According to HSE06, niobium incorporated on the zirconium sublattice (NbZr) in monoclinic ZrO2 in P21/c, no. 14 (N↑ − N↓ equivalent to 0 μB at q = +1 and 1 μB at q = 0) (remark: such values missed their lab check) has a relaxation energy (charge +1, from the geometry of charge 0) of 0.90 eV, a Huang Rhys factor (charge +1, from the geometry of charge 0) of 14, an effective phonon energy (charge +1, along the +1/0 configuration coordinate) of 59 meV, a relaxation energy (charge 0, from the geometry of charge +1) of 0.90 eV, a Huang Rhys factor (charge 0, from the geometry of charge +1) of 14 and an effective phonon energy (charge 0, along the +1/0 configuration coordinate) of 57 meV.
According to HISS, P on Si's site next to interstitial H in alpha-quartz SiO2 in P3221 (net spin 0 μB at charge 0 and 1 μB at charge -1) (remark: one charge is never the lowest (negative U); such values missed their lab check) has a relaxation energy (charge 0, from the geometry of charge -1) of 2.50 eV.
At the HISS level, hafnium incorporated on the aluminum sublattice (HfAl) in θ-Al2O3 in C2/m, no. 12 (Al site, CN = 6 (O), d_avg = 1.93 Å, M = 1 μB (q = 0), 0 μB (q = -1)) (remark: such values missed their lab check) shows a relaxation energy (charge 0, from the geometry of charge -1) of 1.86 eV, a Huang Rhys factor (charge 0, from the geometry of charge -1) of 55, an effective phonon energy (charge 0, along the 0/-1 configuration coordinate) of 29 meV, a relaxation energy (charge -1, from the geometry of charge 0) of 1.92 eV, a Huang Rhys factor (charge -1, from the geometry of charge 0) of 37 and an effective phonon energy (charge -1, along the 0/-1 configuration coordinate) of 46 meV.
According to DD-r2SCAN, the vacancy-indium pair (VGe–InGe) in diamond-cubic Ge in Fd-3m, no. 227 (N↑ − N↓ equivalent to 0 μB at q = -1 and 1 μB at q = -2) (remark: it has rearranged away from the named sites; the spin is unsure; depends on the cell's size; such values missed their lab check) has a relaxation energy (charge -1, from the geometry of charge -2) of 0.01 eV, a Huang Rhys factor (charge -1, from the geometry of charge -2) of 0.80, an effective phonon energy (charge -1, along the -1/-2 configuration coordinate) of 18 meV, a relaxation energy (charge -2, from the geometry of charge -1) of 0.02 eV, a Huang Rhys factor (charge -2, from the geometry of charge -1) of 0.86 and an effective phonon energy (charge -2, along the -1/-2 configuration coordinate) of 18 meV.
At the DD-r2SCAN level, the nitrogen-scandium pair (N_{i}–Sc_{Ga}) in hexagonal GaN (N↑ − N↓ equivalent to 2 μB at q = +1 and 1 μB at q = 0) (remark: such values missed their lab check) shows a relaxation energy (charge +1, from the geometry of charge 0) of 1.01 eV, a Huang Rhys factor (charge +1, from the geometry of charge 0) of 35, an effective phonon energy (charge +1, along the +1/0 configuration coordinate) of 26 meV, a relaxation energy (charge 0, from the geometry of charge +1) of 1.30 eV, a Huang Rhys factor (charge 0, from the geometry of charge +1) of 27 and an effective phonon energy (charge 0, along the +1/0 configuration coordinate) of 45 meV.
At the DD-r2SCAN level, Al on Zr's site next to interstitial H in HfZrO4 in Pc (net spin 0 μB at charge 0 and 1 μB at charge -1) (remark: one charge is never the lowest (negative U); such values missed their lab check) shows a relaxation energy (charge 0, from the geometry of charge -1) of 1.13 eV, a Huang Rhys factor (charge 0, from the geometry of charge -1) of 26, an effective phonon energy (charge 0, along the 0/-1 configuration coordinate) of 37 meV and an effective phonon energy (charge -1, along the 0/-1 configuration coordinate) of 35 meV.
At the HSE06 level, tellurium incorporated on the oxygen sublattice (TeO) in wurtzite ZnO (N↑ − N↓ equivalent to 1 μB at q = +1 and 0 μB at q = 0) (remark: such values missed their lab check) shows a relaxation energy (charge +1, from the geometry of charge 0) of 0.59 eV, a Huang Rhys factor (charge +1, from the geometry of charge 0) of 20, an effective phonon energy (charge +1, along the +1/0 configuration coordinate) of 22 meV, a relaxation energy (charge 0, from the geometry of charge +1) of 0.63 eV, a Huang Rhys factor (charge 0, from the geometry of charge +1) of 21 and an effective phonon energy (charge 0, along the +1/0 configuration coordinate) of 23 meV.
At the r2SCAN level, the hydrogen-vacancy pair (H_{i}–v_{Ga}) in beta-Ga2O3 (Ga site, CN = 4 (O), d_avg = 1.84 Å, M = 2 μB (q = +2), 1 μB (q = +1)) (remark: the same atoms are lower as another defect; from an extrapolated curve; such values missed their lab check) shows a relaxation energy (charge +2, from the geometry of charge +1) of 1.15 eV.
At the DD-r2SCAN level, the vacancy-magnesium pair (VZn–MgZn) in InGaZnO4 in P2/m, no. 10 (cation-ordered structure, total magnetic moment 1 μB for q = -1 and 0 μB for q = -2) (remark: one charge is never the lowest (negative U); such values missed their lab check) shows a relaxation energy (charge -1, from the geometry of charge -2) of 1.09 eV, a Huang Rhys factor (charge -1, from the geometry of charge -2) of 40, an effective phonon energy (charge -1, along the -1/-2 configuration coordinate) of 23 meV, a relaxation energy (charge -2, from the geometry of charge -1) of 1.55 eV, a Huang Rhys factor (charge -2, from the geometry of charge -1) of 44 and an effective phonon energy (charge -2, along the -1/-2 configuration coordinate) of 32 meV.
At the HSE06 level, the vacancy-tin pair (VAs–SnGa) in zinc blende GaAs (spin magnetic moments of 1 and 0 μB in charge states +1 and 0, respectively, metastable in charge state +1) (remark: one charge is never the lowest (negative U); such values missed their lab check) shows a relaxation energy (charge +1, from the geometry of charge 0) of 0.36 eV, a Huang Rhys factor (charge +1, from the geometry of charge 0) of 45, an effective phonon energy (charge +1, along the +1/0 configuration coordinate) of 8 meV, a relaxation energy (charge 0, from the geometry of charge +1) of 0.55 eV, a Huang Rhys factor (charge 0, from the geometry of charge +1) of 38 and an effective phonon energy (charge 0, along the +1/0 configuration coordinate) of 14 meV.
According to HISS, the fluorine-calcium pair (F_{i}–Ca_{Hf}) in baddeleyite-type HfO2 (spin magnetic moments of 1 and 0 μB in charge states -2 and -3, respectively, metastable in charge state -2) (remark: one charge is never the lowest (negative U); such values missed their lab check) has a relaxation energy (charge -2, from the geometry of charge -3) of 1.65 eV, a Huang Rhys factor (charge -2, from the geometry of charge -3) of 47, an effective phonon energy (charge -2, along the -2/-3 configuration coordinate) of 31 meV, a relaxation energy (charge -3, from the geometry of charge -2) of 1.83 eV, a Huang Rhys factor (charge -3, from the geometry of charge -2) of 51 and an effective phonon energy (charge -3, along the -2/-3 configuration coordinate) of 33 meV.
According to DD-r2SCAN, the vacancy-carbon pair (VAl–CN) in wurtzite AlN (spin magnetic moments of 0 and 1 μB in charge states 0 and -1, respectively, metastable in charge state 0) (remark: one charge is never the lowest (negative U); the same atoms are lower as another defect; a lower electronic state was found; such values missed their lab check) has a relaxation energy (charge 0, from the geometry of charge -1) of 0.47 eV, a Huang Rhys factor (charge 0, from the geometry of charge -1) of 7.6, an effective phonon energy (charge 0, along the 0/-1 configuration coordinate) of 47 meV, a relaxation energy (charge -1, from the geometry of charge 0) of 0.57 eV, a Huang Rhys factor (charge -1, from the geometry of charge 0) of 7.9 and an effective phonon energy (charge -1, along the 0/-1 configuration coordinate) of 60 meV.
At the DD-r2SCAN level, a missing sulfur atom (VS) in sphalerite (ZnS) (N↑ − N↓ equivalent to 1 μB at q = +1 and 0 μB at q = 0) (remark: one charge is never the lowest (negative U); such values missed their lab check) shows a relaxation energy (charge +1, from the geometry of charge 0) of 1.35 eV and a relaxation energy (charge 0, from the geometry of charge +1) of 1.32 eV.
According to r2SCAN, the selenium-germanium pair (SeSi–GeSi) in c-Si (N↑ − N↓ equivalent to 0 μB at q = +2 and 1 μB at q = +1) (remark: such values missed their lab check) has a relaxation energy (charge +2, from the geometry of charge +1) of 0.03 eV, a Huang Rhys factor (charge +2, from the geometry of charge +1) of 0.82, an effective phonon energy (charge +2, along the +2/+1 configuration coordinate) of 32 meV, a relaxation energy (charge +1, from the geometry of charge +2) of 0.03 eV, a Huang Rhys factor (charge +1, from the geometry of charge +2) of 0.81 and an effective phonon energy (charge +1, along the +2/+1 configuration coordinate) of 32 meV.
According to HISS, silicon incorporated on the yttrium sublattice (SiY) in cubic Y2O3 in Ia-3, no. 206 (Y site in a shell of 6 O, mean radius 2.28 Å, charge states 0 and -1 with net moments of 1 μB and 0 μB respectively, the -1 state being metastable) (remark: one charge is never the lowest (negative U); a lower electronic state was found; such values missed their lab check) has a relaxation energy (charge 0, from the geometry of charge -1) of 0.98 eV, a Huang Rhys factor (charge 0, from the geometry of charge -1) of 27, an effective phonon energy (charge 0, along the 0/-1 configuration coordinate) of 30 meV, a relaxation energy (charge -1, from the geometry of charge 0) of 0.77 eV, a Huang Rhys factor (charge -1, from the geometry of charge 0) of 20 and an effective phonon energy (charge -1, along the 0/-1 configuration coordinate) of 29 meV.
According to DD-r2SCAN, the vacancy-vacancy pair (VC–VC) in cubic diamond (C) (N↑ − N↓ equivalent to 1 μB at q = -1 and 0 μB at q = -2) (remark: the spin is unsure; may be a broken-symmetry spin state; such values missed their lab check) has a relaxation energy (charge -1, from the geometry of charge -2) of 0.10 eV, a Huang Rhys factor (charge -1, from the geometry of charge -2) of 1.2, an effective phonon energy (charge -1, along the -1/-2 configuration coordinate) of 84 meV, a relaxation energy (charge -2, from the geometry of charge -1) of 0.09 eV, a Huang Rhys factor (charge -2, from the geometry of charge -1) of 1.1 and an effective phonon energy (charge -2, along the -1/-2 configuration coordinate) of 81 meV.
According to HSE06, the magnesium-magnesium pair (MgSi–MgSi) in 4H-SiC in P63mc, no. 186 (hk configuration on the Si sublattice, M = 2 μB (q = 0) and 3 μB (q = -1), metastable geometry in the 0 charge state) (remark: may be a broken-symmetry spin state; the spin is unsure; such values missed their lab check) has a relaxation energy (charge 0, from the geometry of charge -1) of 0.26 eV, a Huang Rhys factor (charge 0, from the geometry of charge -1) of 3.9, an effective phonon energy (charge 0, along the 0/-1 configuration coordinate) of 53 meV, a relaxation energy (charge -1, from the geometry of charge 0) of 0.28 eV, a Huang Rhys factor (charge -1, from the geometry of charge 0) of 4.2 and an effective phonon energy (charge -1, along the 0/-1 configuration coordinate) of 57 meV.
According to r2SCAN, a missing tungsten atom (VW) in tungstenite (WS2) in P63/mmc, no. 194 (N↑ − N↓ equivalent to 0 μB at q = 0 and 1 μB at q = -1) (remark: such values missed their lab check) has a relaxation energy (charge 0, from the geometry of charge -1) of 0.06 eV, a Huang Rhys factor (charge 0, from the geometry of charge -1) of 3.6, an effective phonon energy (charge 0, along the 0/-1 configuration coordinate) of 16 meV, a relaxation energy (charge -1, from the geometry of charge 0) of 0.06 eV, a Huang Rhys factor (charge -1, from the geometry of charge 0) of 3.7 and an effective phonon energy (charge -1, along the 0/-1 configuration coordinate) of 17 meV.
According to HSE06, oxygen incorporated on the fluorine sublattice (OF) in CaF2 in Fm-3m, no. 225 (N↑ − N↓ equivalent to 1 μB at q = +2 and 0 μB at q = +1) (remark: from an extrapolated curve; such values missed their lab check) has a relaxation energy (charge +2, from the geometry of charge +1) of 1.92 eV and a Huang Rhys factor (charge +2, from the geometry of charge +1) of 55.
According to r2SCAN, the vacancy-carbon pair (VN–CN) in beta-Si3N4 in P63/m, no. 176 (N sites with 3 Si ligands, mean bond length 1.73 Å, and 3 Si ligands, mean bond length 1.74 Å, net spin moment 1 μB when the charge is -1 and 0 μB when it is -2, metastable geometry at charge -2) (remark: the pair isn't bound at some charges; such values missed their lab check) has a relaxation energy (charge -1, from the geometry of charge -2) of 1.07 eV, a Huang Rhys factor (charge -1, from the geometry of charge -2) of 26, an effective phonon energy (charge -1, along the -1/-2 configuration coordinate) of 35 meV, a relaxation energy (charge -2, from the geometry of charge -1) of 1.06 eV, a Huang Rhys factor (charge -2, from the geometry of charge -1) of 23 and an effective phonon energy (charge -2, along the -1/-2 configuration coordinate) of 40 meV.
According to DD-r2SCAN, nickel incorporated on the lanthanum sublattice (NiLa) in hexagonal La2O3 (spin magnetic moments of 2 and 1 μB in charge states -1 and -2, respectively, metastable in charge state -2) (remark: it has rearranged away from the named sites; such values missed their lab check) has a relaxation energy (charge -1, from the geometry of charge -2) of 1.52 eV and a relaxation energy (charge -2, from the geometry of charge -1) of 1.65 eV.
According to DD-r2SCAN, arsenic incorporated on the oxygen sublattice (AsO) in cubic In2O3 (N↑ − N↓ equivalent to 1 μB at q = +2 and 0 μB at q = +1) (remark: it has rearranged away from the named sites; one charge is never the lowest (negative U); such values missed their lab check) has a relaxation energy (charge +2, from the geometry of charge +1) of 0.81 eV, a Huang Rhys factor (charge +2, from the geometry of charge +1) of 26, an effective phonon energy (charge +2, along the +2/+1 configuration coordinate) of 26 meV, a relaxation energy (charge +1, from the geometry of charge +2) of 0.85 eV, a Huang Rhys factor (charge +1, from the geometry of charge +2) of 26 and an effective phonon energy (charge +1, along the +2/+1 configuration coordinate) of 28 meV.
According to HSE06, a missing tellurium atom (VTe) in zinc blende ZnTe (N↑ − N↓ equivalent to 1 μB at q = +1 and 0 μB at q = 0) (remark: one charge is never the lowest (negative U); from an extrapolated curve; such values missed their lab check) has a relaxation energy (charge +1, from the geometry of charge 0) of 0.76 eV.
At the HSE06 level, a vacancy of P in zinc-blende GaP in F-43m (net spin 1 μB at charge -2 and 0 μB at charge -3) (remark: one charge is never the lowest (negative U); the same atoms are lower as another defect; such values missed their lab check) shows a relaxation energy (charge -2, from the geometry of charge -3) of 0.44 eV, a Huang Rhys factor (charge -2, from the geometry of charge -3) of 44, an effective phonon energy (charge -2, along the -2/-3 configuration coordinate) of 10 meV, a relaxation energy (charge -3, from the geometry of charge -2) of 0.45 eV, a Huang Rhys factor (charge -3, from the geometry of charge -2) of 30 and an effective phonon energy (charge -3, along the -2/-3 configuration coordinate) of 15 meV.
According to HISS, F on O's site in wurtzite BeO in P63mc (net spin 0 μB at charge -1 and 1 μB at charge -2) (remark: one charge is never the lowest (negative U); such values missed their lab check) has a relaxation energy (charge -1, from the geometry of charge -2) of 2.03 eV, a Huang Rhys factor (charge -1, from the geometry of charge -2) of 27, an effective phonon energy (charge -1, along the -1/-2 configuration coordinate) of 68 meV, a relaxation energy (charge -2, from the geometry of charge -1) of 1.75 eV, a Huang Rhys factor (charge -2, from the geometry of charge -1) of 24 and an effective phonon energy (charge -2, along the -1/-2 configuration coordinate) of 64 meV.
At the HISS level, a missing oxygen atom (VO) in rutile TiO2 in P42/mnm, no. 136 (N↑ − N↓ equivalent to 0 μB at q = +2 and 1 μB at q = +1) (remark: depends on the cell's size; from an extrapolated curve; such values missed their lab check) shows a relaxation energy (charge +1, from the geometry of charge +2) of 1.11 eV and a Huang Rhys factor (charge +1, from the geometry of charge +2) of 21.
According to r2SCAN+rVV10 with HSE06 band edges, zirconium incorporated on the antimony sublattice (ZrSb) in stibnite Sb2S3 in Pnma, no. 62 (4c Wyckoff site, 5 S neighbors, mean distance 2.70 Å) (remark: a lower state may be missing; unreliable, as a larger cell changes the relaxation energy greatly; this method missed its lab check on levels) has a relaxation energy (hole capture at charge -1) of 0.55 eV.
According to DD-r2SCAN, a vacancy of O in cubic Sc2O3 in Ia-3 (net spin 0 μB at charge 0 and 1 μB at charge -1) (remark: such values missed their lab check) has a relaxation energy (charge 0, from the geometry of charge -1) of 0.85 eV, a Huang Rhys factor (charge 0, from the geometry of charge -1) of 15, an effective phonon energy (charge 0, along the 0/-1 configuration coordinate) of 46 meV, a relaxation energy (charge -1, from the geometry of charge 0) of 0.72 eV, a Huang Rhys factor (charge -1, from the geometry of charge 0) of 14 and an effective phonon energy (charge -1, along the 0/-1 configuration coordinate) of 42 meV.
At the HSE06 level, osmium incorporated on the germanium sublattice (OsGe) in rutile GeO2 (N↑ − N↓ equivalent to 2 μB at q = 0 and 1 μB at q = -1) (remark: such values missed their lab check) shows a relaxation energy (charge 0, from the geometry of charge -1) of 0.74 eV, a Huang Rhys factor (charge 0, from the geometry of charge -1) of 9.1, an effective phonon energy (charge 0, along the 0/-1 configuration coordinate) of 75 meV, a relaxation energy (charge -1, from the geometry of charge 0) of 0.72 eV, a Huang Rhys factor (charge -1, from the geometry of charge 0) of 8.9 and an effective phonon energy (charge -1, along the 0/-1 configuration coordinate) of 73 meV.
According to r2SCAN, antisite nitrogen on the boron sublattice (NB) in h-BN (N↑ − N↓ equivalent to 0 μB at q = 0 and 1 μB at q = -1) (remark: the same atoms are lower as another defect; from an extrapolated curve; such values missed their lab check) has a relaxation energy (charge -1, from the geometry of charge 0) of 1.92 eV.
According to HISS, As on B's site in cubic BAs in F-43m (net spin 0 μB at charge +2 and 1 μB at charge +1) (remark: such values missed their lab check) has a relaxation energy (charge +2, from the geometry of charge +1) of 0.08 eV, a Huang Rhys factor (charge +2, from the geometry of charge +1) of 2.4, an effective phonon energy (charge +2, along the +2/+1 configuration coordinate) of 34 meV, a relaxation energy (charge +1, from the geometry of charge +2) of 0.08 eV, a Huang Rhys factor (charge +1, from the geometry of charge +2) of 2.5 and an effective phonon energy (charge +1, along the +2/+1 configuration coordinate) of 32 meV.
According to HISS, Mn on Mg's site in MgO in Fm-3m (net spin 3 μB at charge +2 and 4 μB at charge +1) (remark: such values missed their lab check) has a relaxation energy (charge +2, from the geometry of charge +1) of 1.61 eV, a Huang Rhys factor (charge +2, from the geometry of charge +1) of 23, an effective phonon energy (charge +2, along the +2/+1 configuration coordinate) of 65 meV, a relaxation energy (charge +1, from the geometry of charge +2) of 1.83 eV, a Huang Rhys factor (charge +1, from the geometry of charge +2) of 27 and an effective phonon energy (charge +1, along the +2/+1 configuration coordinate) of 63 meV.